Compound & Space group & System & Theory & Remark & Result \\
\hline
Ga6P4AsSb & P3m1 & Te substituting for P (site 4 of 4), 1 in 16 & HSE06 & doubtful & calculated largest gap near E$_F$ 0.317 eV \\
GaAl$_2$BAs$_4$ & R3m & Sn$_{Ga}$, site fraction 1/4 & HSE06 & - & calculated largest gap near E$_F$ 0.879 eV; calculated electronic gap between occupied and empty levels 0.000 eV \\